First-principles data

LDA gives In2Te in P-3m1 a mean density of states in a window of roughly ±0.2 eV centred on EF of 0.349 states/eV per atom.

rVV10 gives ordered W0.75Mo0.25Se2 in P-6m2 (+2.4% biaxial strain in the (0001) plane, other dimensions held) a lowest zone-center optical phonon frequency (negative if imaginary) of 12.93 cm-1.

r2SCAN predicts that CdGaSbTe in R3m has an average volume per atom of 32 Å^3/atom.

PBEsol predicts that Rb2MoH4Br2 in I4/mmm has a total magnetic moment per atom of 0.2 μB per atom.

HSE06 gives PtNi2Si3 in P4/mmm an average volume per atom of 12 Å^3/atom.

LDA predicts that Ta2NbCN2 in Ama2 has a theoretical band-gap energy of 0.0 eV.

PBEsol predicts that ScZnGaSi in Pmmm has a formation energy of -0.5 eV atom⁻¹.

evGW0@r2SCAN gives Na2AgP in Cmcm a theoretical min. direct gap of 1.203 eV.